First-principles data

a shorted capacitor of wurtzite Zn0.67Mg0.33O (0001) between Al-ended NiAl(001) electrodes, 8 cation planes thick, ordered alloy with zigzag chains of the rarer cation, CsCl-type NiAl strained to fit the film, single domain, at the interface that the polarization points toward / r2SCAN+rVV10 (remark: not checked against measurements; an interface reacted; the film reconstructed here) / interfacial Mg–Al contact density (Mg in the film, Al in the electrode): 3.7 per nm² / smallest interatomic separation between film-side Mg and electrode-side Al: 2.99 Å / average Mg–Al contact length (Mg in the film, Al in the electrode): 3.04 Å
isolated Cu adatom at the A-type step (square microfacet) of Pd(111) / RPBE (remark: the same calculation in r2SCAN+rVV10 missed its lab check on barriers; the slab's magnetism may be an artefact) / Ed on the upper terrace (hop mechanism): 0.106 eV / barrier to adatom hopping along the ascending step edge, on the lower terrace side: 0.402 eV / step-descent barrier by hopping, from the upper step edge: 0.415 eV / Schwoebel barrier for hopping over the step edge (descent saddle less terrace saddle): 0.322 eV / activation energy for step descent via the exchange mechanism, starting at the upper edge: 0.419 eV / EES (exchange), descent saddle relative to terrace saddle: 0.326 eV
single H substituting for one O in amorphous Sn–Zn oxide of composition Sn:Zn = 2:1 / r2SCAN (remark: a learned potential made the glass; not checked against measurements) / reaction energy per H for filling the vacancy with H from H2(g), standard deviation over sites (q = 0 empty, q = +1 filled, EF at CBM): 0.47 eV / reaction energy per H for filling the vacancy with H from H2(g), standard deviation over sites (q = +2 empty, q = +1 filled, EF at CBM): 0.31 eV
reaction Al(iPr-amd)(CH3)* → Al(iPr-amd)* + CH3* on Al-terminated Ni2Al3(10-11), iPr-amd: N,N'-diisopropylacetamidinate / rev-vdW-DF2 (remark: a much lower path may exist) / length of the breaking Al-C bond in the transition state: 2.55 Å / absolute value of the transition-state imaginary frequency, frozen slab: 72 cm-1 / q_Bader(ads) at the TS: -0.63 e / ZPE(TS) − ZPE(reactant state): -0.01 eV
NO on Ru(0001) with 2.9 TMM nm⁻² preadsorbed, 1.02 nm² cell, tmm: trimethylenemethane / rev-vdW-DF2 / nearest surface Ru distance from adsorbate N: 2.01 Å / N-O bond length of the adsorbed species: 1.25 Å
clean Mo(110), band of the bend of SiH bonded to four Mo (the higher in wavenumber of 2 such; one mode per cell) at the reacting site after the step SiH2Cl* → SiH2* + Cl* (earlier: SiH2Cl2 dissociates at its bond to Cl), 1.1 nm² cell / PBEsol (remark: not checked against measurements; the product may have lower forms) / IR intensity per cell from the dynamic dipole normal to the surface: 3.3 km/mol
reactant complex of the gas-phase abstraction Ru(cymene)(tmm) + F → Ru(cyclo[C(C(CH3)2)CHCHC(CH3)CHCH])(tmm) + HF, doublet; cymene: p-cymene, tmm: trimethylenemethane / ωB97X-D3(BJ) / d(C–H) for the bond broken by the reaction: 1.10 Å / C-H MBO (bond broken on reaction): 0.93 / fluorine–hydrogen distance for the bond that the reaction forms: 3.32 Å / Mayer bond index of the F-H bond that the reaction creates: 0.00
Si–Ge bond cleavage in Si(OH)3-Ge(GeH3)3 (a cluster model of SiGe) by F⁻ in aqueous solution, 3 further explicit waters, etchant at 1 mol/L, associative path / r2SCAN-D4/SMD//B3LYP-D4 (remark: this method missed its lab check) / free energy of the pre-reaction complex with respect to the isolated reactants at 25 °C: 6.3 kJ/mol / ΔG_TS1 relative to the sum of the isolated reactants (Si–F bond making, T = 25 °C): 38.3 kJ/mol / relative Gibbs energy of intermediate 1 (adduct, 25 °C, separated reactants = 0): 16.4 kJ/mol / ΔG of TS2 vs. separated reactants (Si–Ge cleavage, 25 °C): 15.6 kJ/mol / ΔG(IM2) relative to isolated reactants (bond cleaved, new group on central atom, T = 25 °C): -27.0 kJ/mol / ΔG(TS3, H transfer) vs. separated reactants at 25 °C: -7.9 kJ/mol
wurtzite AlN (P63mc), Ga on Al's site next to a vacancy of Al, charge -3, atom: Ga with 4 N at 1.85 to 2.00 Å, part of the defect / HSE06 ΔSCF on r2SCAN geometries (remark: such values missed their lab check, which had only other elements) / Ga 2p XPS chemical shift vs. Ga on the Al site (q = 0): -1.69 eV
HCO adsorbed on CO-precovered Ir(211) with 9.1 CO per nm², 1.09 nm² cell / RPBE//rev-vdW-DF2 (remark: the same calculation in rev-vdW-DF2 missed its lab check on clean surfaces) / ΔE_form with CH4, H2O and H2 gases as the energy reference: 2.54 eV / weakening of adsorption relative to the clean surface (positive if weaker): 1.36 eV
adsorbate-free α-quartz SiO2(0001) slab capped by siloxane linkages, reaction WF6 → WF5* + F* (dissociative adsorption), 1.44 nm² cell / HSE06-D3(BJ)//r2SCAN+rVV10 with a ωB97M-V cluster correction (remark: r2SCAN+rVV10 missed its lab check on barriers; may be largely strain) / reaction barrier with respect to the adsorbed initial state: 2.64 eV / ΔE‡ relative to separated reactants: 2.31 eV / overall ΔE‡ (greatest rise from any state to any that follows it): 2.64 eV
one Cl atom replacing one O atom in a-InGaZnO4 at a reduced density of 4.75 g/cm³, charge +1, as a chloride ion, with Cl bonded to Zn at 2.45 Å, In at 2.61 Å, Zn at 2.63 Å, Zn at 2.82 Å / r2SCAN (remark: a learned potential made the glass) / highest harmonic wavenumber of the defect with the host atoms frozen: 259 cm-1 / AIM charge q(Cl) of that atom: -0.67 e
ZrN (Fm-3m, cubic), O trapped at a vacancy of Zr, O next to 3 Zr and 4 N, including the vacancy's formation, O taken from O2 gas, removed Zr referred to the pure element / PBEsol on rescaled r2SCAN geometries (remark: not checked against measurements; a site further from the vacancy may bind it more) / energy of solution ΔE_sol (ZPE not included): 2.80 eV / solution energy E_sol with r²SCAN ZPE: 2.85 eV
baddeleyite (ZrO2), Cl dopant on an O site (ClO), on the O site with 3 Zr neighbours at a mean 2.09 Å, net spin 0 μB at charge +3 and 1 μB at charge +2, in a metastable form at charge +2 / r2SCAN (remark: it has rearranged away from the named sites; the same atoms are lower as another defect; one charge is never the lowest (negative U); one vibration describes it poorly; one charge would lose its carrier to a band; the host also self-traps holes; from an extrapolated curve; such barriers missed their lab check, and real ones can be far lower) / Marcus barrier height for hole trapping at the defect with charge +2: 0.69 eV
a-InGaZnO (In:Ga:Zn = 3:1:1), O atom (bonded to 2 In, 1 Ga and 1 Zn at 1.85 to 2.25 Å), defect-free, quenched sample 8 / HSE06 on r2SCAN geometries (remark: such values missed their lab check; a learned potential made the glass) / NQCC C_Q for ¹⁷O: 2.78 MHz
B replacing Si at the CoSi2(111)/w-AlN(000-1) coincidence interface (Si-terminated CoSi2, N-terminated AlN), one solute atom per 1.10 nm², matched at 9:13 surface cells, rotated by 13.9°, AlN strained by 0.7% and 0.7% / RPBE (remark: the same calculation in r2SCAN missed its lab check; an idealized interface, with no sites tried inside the AlN; the conductor would break within itself first; includes a transfer of charge that parted faces wouldn't have) / solute-induced change in the work of separation per solute atom in the Rice-Wang model, solute on the AlN side after fracture (negative = embrittling): -2.59 eV
a-In-Ga-O (cation ratio In:Ga = 1:2), O atom (bonded to 2 In and 1 Ga; to 3 In and 1 Ga without the defect; 2.53 Å from the defect) at interstitial H (charge -1; as H on metal; nearest metals In at 1.7 Å, In at 2.3 Å, Ga at 3.0 Å, In at 3.1 Å and Ga at 3.1 Å) / HSE06 on r2SCAN geometries (remark: such values missed their lab check; a learned potential made the glass; usually not the lowest form at this charge) / NQCC C_Q for ¹⁷O: 3.94 MHz
amorphous SiOCN network in which 11% of the atoms are hydrogen (simulation cell Si40O40N18C10H14), reaction Si-C + H2S → Si-SH + H-C of one molecule with one Si-C bond, at one 1.88 Å bond picked as typical, with the attacked Si bonded to 2 O, 1 N and 1 C, and the leaving C to 4 Si at angles of 105°, 111° and 122° to the bond / r2SCAN+rVV10 (remark: not checked against measurements; the glass is a bond-switching model) / energy of the unreacted molecule adjacent to the bond vs. the isolated molecule and guest-free glass: -0.43 eV
MgO, N–B defect pair (NO–BMg), charge +1, spin 1/2, about Cs symmetry, nucleus: B with 2 O at 1.41 Å, 1 N at 1.44 Å and 3 Mg at 2.43 to 2.47 Å, part of the defect, 1.44 Å from the atom with the most spin / HSE06 (remark: this charge is never the stable one; in a test radical the isotropic part was over 25% off the all-electron value) / A(¹¹B) principal value (smallest in magnitude): -21.2 MHz / ¹¹B principal hyperfine component A2 (intermediate in magnitude): -30.8 MHz / largest-magnitude principal value of the ¹¹B hyperfine tensor: -35.5 MHz / core contribution to A_iso(¹¹B): 2.62 MHz
Ni2Si (Pnma, orthorhombic), vacancy-mediated Mo diffusion, on Ni's site, paired with a vacancy of Ni, axes b < a < c, rich limits set by the pure elements or spontaneous vacancies, ignoring other compounds / optB86b-vdW on r2SCAN geometries (remark: the same calculation in r2SCAN missed its lab check; diffusion in real samples may be far faster) / Ea for diffusion, equilibrium cv, Ni-rich: 2.81 eV / Ea for diffusion, equilibrium cv, Si-rich: 2.00 eV
clean Ge(100)-p(2×2) with buckled dimers, S atom (in F2S; bonded to 2 F, and to Ge of the surface) of reacted SF4 (split into F2S (on Ge) and 2 × F (on Ge)), coverage 0.78 per nm² / HSE06 ΔSCF on r2SCAN+rVV10 geometries (remark: not checked against measurements; other products may be lower; less sure, as electrons probably drifted into a level that the hole pulls down) / ΔBE(S 2p3/2) vs. gas-phase SF4 (reference S bonded to 4 F): -6.88 eV
zinc blende AlN with Li on 8.33% of the cation sites and Hf on 16.7% of the cation sites, stress-free, one quasi-random Al36Hf8Li4N48 cell / LDA (remark: not checked against measurements) / lattice parameter a: 4.447 Å
SiHCl3 on Si-terminated NiSi2(111) with 8.7 Cl atoms per nm² preadsorbed, 1.15 nm² cell / r2SCAN+rVV10//rev-vdW-DF2 (remark: the same calculation in rev-vdW-DF2 missed its lab check on clean surfaces; the surface itself rearranges) / adsorption energy ΔE_ads (exothermic negative): -0.35 eV / weakening of adsorption relative to the clean surface (positive if weaker): 0.05 eV
the third transition state in the aqueous cleavage of the Si-O bond of Si(OH)3-OH by water, 6 further explicit waters, in pure water, associative path; at this point: Si-O breaks / B3LYP-D4/C-PCM / Si–O(leaving group) distance: 2.175 Å / absolute value of the imaginary frequency: 97 cm-1
Si self-diffusion along the Σ3 (111)[1-10] symmetric tilt grain boundary in diamond-cubic Si, charge 0 / DD-PBE0 (remark: not checked against measurements; a filled level lies in the conduction band, so the defect's own charge may not be the cell's; its electronic state is unsure) / sum of migration energy along [1-10] and any defect formation energy: 3.81 eV / sum of migration energy along [11-2] and any defect formation energy: 3.81 eV
Sn–O bond cleavage in Sn(OH)-OSnOH (a cluster model of SnO) by F⁻ in aqueous solution, 3 further explicit waters, etchant at 1 mol/L, a path on which the metal first binds the new group / ωB97M-V/SMD//B3LYP-D4 (remark: this method missed its lab check; the change with temperature is unreliable; the metal has fewer neighbors than in many solids, so may react far more easily than its film; the metal may hold too few waters; ωB97M-V's barriers on metals are below measured ones; forms with a further bridge, which can be much lower, were left out) / overall free-energy barrier ΔG‡ (80 °C, largest climb from the reactants or any earlier minimum): 31.2 kJ/mol / base-10 logarithm of the per-bond Eyring rate in s⁻¹ at 80 °C and an etchant concentration of 1 mol L⁻¹: 8.3
Co (P63/mmc, hexagonal), in uniaxial strain normal to (10-10), lateral lattice held / PBEsol / interatomic distance for the most elongated Co–Co neighbor pair under 0% tensile strain: 2.457 Å / interatomic distance for the most elongated Co–Co neighbor pair under 1.2% tensile strain: 2.479 Å / interatomic distance for the most elongated Co–Co neighbor pair under 3% tensile strain: 2.513 Å / interatomic distance for the most elongated Co–Co neighbor pair under 6% tensile strain: 2.569 Å / interatomic distance for the most elongated Co–Co neighbor pair under 9% tensile strain: 2.625 Å / interatomic distance for the most elongated Co–Co neighbor pair under 12% tensile strain: 2.682 Å
(0001)-oriented wurtzite Zn0.67Mg0.33O between shorted (110)-oriented tungsten electrodes, 8 cation planes thick, ordered alloy with zigzag chains of the rarer cation, bcc W strained to fit the film, single domain / r2SCAN+rVV10 (remark: not checked against measurements) / second in-plane principal strain ε2 of the electrode lattice-matched to the film (tension positive): -5.7 % / max. principal electrode strain for lattice matching to the film (tensile > 0): 2.7 %
aqueous conversion of [Ba(C2HO4)(H2O)7]⁺ (tricapped trigonal prismatic, singlet, ligand bound by 2 carboxyl O, protonated at carboxyl O) to [Ba(C2HO4)(H2O)6]⁺ (dodecahedral, singlet, ligand bound by 2 carboxyl O, protonated at carboxyl O), balanced by liquid water; ligand, in any protonation state: oxalate / ωB97M-V/SMD//B3LYP-D4 with no outer waters (remark: not checked against measurements) / standard Gibbs free energy change at 25 °C: 3.2 kJ/mol
calcium-doped Hf0.5Zr0.5O2 in the polar Pca2_1 phase, Ca on 6.25% of cation sites with compensating V_O on 3.12% of O sites, clamped to the polar phase's (001) plane at -2% biaxial strain, in its own lowest orientation, one quasi-random Hf15Zr15Ca2O62 cell / PBEsol (remark: not checked against measurements) / short lattice constant of the pseudocubic cell: 4.939 Å / middle pseudocubic lattice parameter: 5.144 Å / longest cell edge in the pseudocubic setting: 5.277 Å
wet-etch step in which aqueous H2PO4⁻ breaks the Ga-O bond of the Ga2O3 cluster model Ga(OH)2(H2O)-OGa(OH)2(H2O), 3 further explicit waters, etchant at 1 mol/L, a path on which the metal first binds the new group / ωB97M-V/SMD//B3LYP-D4 (remark: this method missed its lab check; includes the metal's uptake of water; the metal may hold too few waters; forms with a further bridge, which can be much lower, were left out) / product-complex free energy at 25 °C, referenced to the free reactants: -34.4 kJ/mol
monoclinic HfO2 (P21/c), Lu on Hf's site next to Y on Hf's site, charge -1, spin 1/2, about C1 symmetry, nucleus: Y with 7 O at 2.17 to 2.34 Å, part of the defect, 2.34 Å from the atom with the most spin / DD-PBE0 on HSE06 geometries (remark: this charge is never the stable one; the isotropic part lacks core polarization) / ⁸⁹Y isotropic hyperfine coupling constant: 3.90 MHz / ⁸⁹Y uniaxial hyperfine constant (A∥ − a_iso)/2: 0.14 MHz